Calculated properties

Q: What does r2SCAN+rVV10 give for RbAgS (#63)?
A: The electron mass (along c) is 0.36 m_e, the electron mass (along b) is 0.61 m_e and the electron mass (along a) is 1.2 m_e.

Task: estimate the r2SCAN meta-GGA result for Sc6ReO12 (#148).
Answer: electron mass (in the ab plane) 7.7 m_e and electron mass (along c) 5.8 m_e

Task: estimate the r2SCAN meta-GGA result for NaLiH2 (#166).
Answer: electron mass (in the ab plane) 0.83 m_e and electron mass (along c) 0.57 m_e

Task: estimate the r2SCAN+U result for MgMn2(PO4)2 (#2).
Answer: electron mass (at 14° from b) 0.48 m_e, electron mass (at 15° from [101]) 0.53 m_e and electron mass (at 22° from [1−1−1]) 0.54 m_e

Q: What does r2SCAN+U give for Sr2CoReO6 (#14)?
A: The electron mass (along b) is 1.9 m_e, the electron mass (at 8° from a) is 1.9 m_e and the electron mass (at 8° from the normal to the ab plane) is 6.9 m_e.

Task: estimate the r2SCAN+rVV10 result for Ba2NCl (R-3m).
Answer: electron mass (in the ab plane) 0.55 m_e and electron mass (along c) 0.61 m_e

Q: What does r2SCAN+rVV10 give for CsTbBeSe3 (#63)?
A: The electron mass (along a) is 0.27 m_e, the electron mass (along c) is 1.3 m_e and the electron mass (along b) is 1.3 m_e.

Q: What does r2SCAN+U give for Ni2Fe3W(PO4)6 (#146)?
A: The electron mass (in the ab plane) is 23 m_e and the electron mass (along c) is 13 m_e.